* baddeleyite-type HfO$_2$, W at the Hf position neighboring Si at the Hf position, net spin 1 μB at charge -1 and 2 μB at charge -2, in a metastable form at charge -2: HISS (remark: may be a broken-symmetry spin state; such barriers missed their lab check, and real ones can be far lower) classical activation energy for electron capture at charge -1, from the CC diagram 0.05 eV, nonradiative electron capture barrier in the Marcus approximation, charge state -1 before capture 0.05 eV
* wurtzite AlN (space group P6$_3$mc), Al vacancy neighboring Mg at the Al position, net spin 3 μB at charge -1 and 2 μB at charge -2: DFT-r2SCAN (remark: the spin is unsure; the pair isn't bound at some charges; from an extrapolated curve; such barriers missed their lab check, and real ones can be far lower) classical barrier to hole trapping by the defect in charge state -2, from configuration-coordinate curves 0.91 eV
* amorphous oxide of In and Ga in the atomic ratio 2:1, O atom (neighbours Ga at 1.84 Å (which has 4 O), Ga at 1.92 Å (4 O), In at 2.18 Å (5 O); 3.68 Å from the defect) at an O vacancy holding one H (charge +1; as H on metal; the missing O was bonded to 1 In and 2 Ga; nearest metals In at 1.6 Å, Ga at 1.9 Å, Ga at 3.2 Å, In at 3.2 Å and Ga at 3.3 Å): LAK on r2SCAN geometries (remark: such values missed their lab check; a learned potential made the glass; includes a lasting rearrangement of the glass) ¹⁷O quadrupolar coupling constant C_Q 4.86 MHz, asymmetry η$_Q$ of the quadrupole coupling tensor 0.40
* cleavage of CHNH$_2$* into CNH$_2$* and H* on Al/Cu-terminated η2-CuAl(001) (setting with b shortest and a longest): r2SCAN+rVV10//rev-vdW-DF2 (remark: not checked against measurements) reaction energy E$_{rxn}$, non-interacting separate adsorbates 0.98 eV
* a C vacancy near the interface of SiO2 on 4H-SiC(1-100), 3.8 Å into the 4H-SiC from interface 2, at a site bonded to 4 Si: DFT-HSE06 (remark: one site in one model; this method missed its lab check) defect level (+2/+1) above E$_V$ of 4H-SiC 1.40 eV, E$_{CBM}$ − ε(+2/+1) in 4H-SiC 1.74 eV, +2/+1 trap level above the valence band edge of amorphous SiO$_2$ 3.89 eV, separation between the amorphous SiO$_2$ conduction-band edge and the +2/+1 trap level, E$_C$ − E$_t$ 3.58 eV, defect level (+1/0) above E$_V$ of 4H-SiC 1.54 eV, E$_{CBM}$ − ε(+1/0) in 4H-SiC 1.60 eV
* Bi-doped Si$_3$Ge (P-4m2, 3.12% of Ge sites substituted, 3.8×10²⁰ cm⁻³), ordered alloy, periodic array of neutral dopants, at the undoped r2SCAN lattice, no spin-orbit coupling: DFT-r2SCAN (remark: not checked against measurements) band velocity at the Fermi surface normalized to the undoped band's (corrected for the dopant array's band folding) 1.04, unfolded-band spectral weight at k$_F$ 89 %, Bi band character at E$_F$ 6.2 %, Fermi-surface band character from the original atom on the dopant site, before substitution 1.3 %
* dissociation step *CHCHCCHCHC → *CHCHCCH + *CHC on the (100) facet of Rh: rev-vdW-DF2 (remark: not checked against measurements) reaction energy E$_{rxn}$, non-interacting separate adsorbates -0.14 eV
* zinc-blende SiGe (space group F-43m), P at the Si position neighboring P at the Ge position, an ordered alloy, charge 0, C3v symmetry: RPBE at r2SCAN's lattice average P–Si bond length over 3 neighbors, defect's P closest to Si, 64-site supercell, single k-point 2.271 Å, average P–Ge bond length over 3 neighbors, defect's P closest to Ge, 64-site supercell, single k-point 2.370 Å